Computed values

α-cristobalite SiO2(101) with 4.9 single silanols per nm², band of the O-H stretch of hydrogen-bonded OH bonded to Si (one mode per cell) at the reacting site before the step O-HfCl3* + H2Se → O-HfCl2(SeH)* + HCl (earlier: HfCl4 binds at O-H and loses Cl as HCl), 1.6 nm² cell
functional: HSE06-D3(BJ)
remark: not checked against measurements
IR intensity per cell from the dynamic dipole normal to the surface: 130 km/mol

hydroxylated α-Al₂O₃(0001) (15.3 bridging OH/nm²), band of the Al-O stretch of OH bonded to two Al (mixed with the bend of OH bonded to two Al; 3 modes per cell) at the reacting site after the step O-H* + MoCl5 → O-MoCl4* + HCl, 1.4 nm² supercell
functional: rev-vdW-DF2
remark: not checked against measurements; the product may have lower forms; less sure, as it couples to atoms that were held
IR intensity per cell from the dynamic dipole normal to the surface: 23 km/mol

Si(100)-(2×1), with one OH and one H on each dimer, and every OH on the same side of the row, band of the Mo-O stretch of O bonded to Mo and Si (mixed with the Si-O stretch of O bonded to Mo and Si; one mode per cell) at the reacting site before the step O-H* + O-MoO2Cl* → (O)2MoO2* + HCl (earlier: MoO2Cl2 binds at O-H and loses Cl as HCl), 1.2 nm² cell
functional: PBEsol
remark: not checked against measurements; another conformer than in r2SCAN+rVV10; rough, from few k-points
infrared intensity per cell, sum of the two in-plane polarizations: 430 km/mol

clean (110) surface of molybdenum, band of the C-H stretch of CH bonded to two C and Mo (the lower in wavenumber of 2 such; one mode per cell) at the reacting site after the step aniline → NHPh* + H* (aniline dissociates at a bond to H), 1.1 nm² supercell
functional: rev-vdW-DF2
remark: not checked against measurements; the product may have lower forms
IR intensity per cell from the dynamic dipole normal to the surface: 0.0 km/mol

bare Ru(0001), band of the skeletal bend at Si bonded to three F and two Ru (mixed with the Ru-F stretch of F bonded to Ru and Si; the lower in wavenumber of 2 such; one mode per cell) at the reacting site before the step F* + SiF3* → SiF4 (earlier: SiF4 dissociates at its bond to F), 1.0 nm² cell
functional: r2SCAN+rVV10
remark: not checked against measurements
IR intensity per cell from the dynamic dipole normal to the surface: 0.0 km/mol

AlN(10-10) with NH₂ and H coadsorbed one per site on all first-layer Al and N atoms respectively, band of the symmetric Si-C stretch of CH3 bonded to Si (mixed with the Al-N stretch of NH bonded to Al and Si; Si-N stretch of NH bonded to Al and Si; the lower in wavenumber of 2 such; one mode per cell) at the reacting site after the step N-H* + SiMe3(NMe2) → N-SiMe3* + HNMe2, 0.9 nm² supercell
functional: r2SCAN+rVV10
remark: not checked against measurements; the product may have lower forms; less sure, as it couples to atoms that were held
IR intensity per cell from the dynamic dipole normal to the surface: 3.7 km/mol

amorphous Si3N4 with 4.3 NH2 and 4.3 NH per nm², band of the bend of NH bonded to two Si (one mode per cell) at the reacting site before the step N-H* + SiMe3(NMe2) → N-SiMe3* + HNMe2, 1.2 nm² cell
functional: PBEsol
remark: not checked against measurements; one small patch, and a learned potential made the glass; rough, from few k-points
infrared intensity per cell, sum of the two in-plane polarizations: 190 km/mol

bare Ir(111), band of the in-plane vibration of H bonded to three Ir (the 3rd highest in wavenumber of 3 such; one mode per cell) at the reacting site after the step SiH3* → SiH2* + H* (earlier: SiH4 dissociates at its bond to H), 1.0 nm² cell
functional: r2SCAN+rVV10
remark: not checked against measurements; one H had left the Si atom beforehand, which the equation doesn't show; the product may have lower forms
IR intensity per cell from the dynamic dipole normal to the surface: 0.0 km/mol

Ge(100)-(2×1), with one H on each dimer atom, band of the rock of CH3 bonded to Si (mixed with the antisymmetric Si-C stretch of CH3 bonded to Si; the 2nd highest in wavenumber of 3 such; 2 modes per cell) at the reacting site after the step Ge-H* + SiMe3(NMe2) → Ge-SiMe3* + HNMe2, 1.3 nm² cell
functional: r2SCAN+rVV10
remark: not checked against measurements; the product may have lower forms
IR intensity per cell from the dynamic dipole normal to the surface: 1.3 km/mol

amorphous InGaZnO4 with 6.9 OH per nm², band of the O-H stretch of OH bonded to Ga (one mode per cell) at the reacting site before the step O-GaMe2* + H2O → O-GaMe(OH)* + CH4 (earlier: GaMe3 binds at O-H and loses Me as CH4), 1.2 nm² cell
functional: r2SCAN+rVV10
remark: not checked against measurements; one small patch, and a learned potential made the glass
IR intensity per cell from the dynamic dipole normal to the surface: 6.8 km/mol

hydroxylated monoclinic HfO2(-111), with 2.3 terminal OH and 2.3 bridging OH per nm², band of the symmetric C-H stretch of CH2 bonded to two C (mixed with the symmetric C-H stretch of CH3 bonded to C; one mode per cell) at the reacting site after the step O-H* + Si(nPr)Cl3 → O-Si(nPr)Cl2* + HCl, 1.3 nm² cell
functional: PBEsol
remark: not checked against measurements; the product may have lower forms; rough, from few k-points
infrared intensity per cell, sum of the two in-plane polarizations: 25 km/mol

bare Al(111), band of the C-H stretch of CH bonded to two C (4 modes per cell) at the reacting site after the step RuCp2 → Ru(C5H5)* + C5H5*, 1.1 nm² cell
functional: rev-vdW-DF2
remark: not checked against measurements; the product may have lower forms
IR intensity per cell from the dynamic dipole normal to the surface: 0.4 km/mol

clean (110) surface of tungsten, band of the C-C stretch of CH bonded to two C and Ru (mixed with the bend of CH bonded to two C and Ru; the higher in wavenumber of 2 such; 2 modes per cell) at the reacting site after the step RuCp2 → Ru(C5H5)* + C5H5*, 1.1 nm² supercell
functional: r2SCAN+rVV10
remark: not checked against measurements; the product may have lower forms
IR intensity per cell from the dynamic dipole normal to the surface: 0.3 km/mol

clean (111) surface of rhodium, band of the C-C stretch of CH bonded to two C and Rh (mixed with the bend of CH bonded to two C and Rh; the highest in wavenumber of 3 such; 2 modes per cell) at the reacting site after the step RuCp2 → Ru(C5H5)* + C5H5*, 1.0 nm² supercell
functional: r2SCAN+rVV10
remark: not checked against measurements; the product may have lower forms
IR intensity per cell from the dynamic dipole normal to the surface: 0.0 km/mol

bare anatase TiO2(101), band of the symmetric Mo-O stretch of O bonded to Mo and Ti (one mode per cell) at the reacting site after the step MoO2Cl* → MoO2* + Cl* (earlier: MoO2Cl2 dissociates at its bond to Cl), 1.2 nm² cell
functional: rev-vdW-DF2
remark: not checked against measurements; the product may have lower forms
IR intensity per cell from the dynamic dipole normal to the surface: 76 km/mol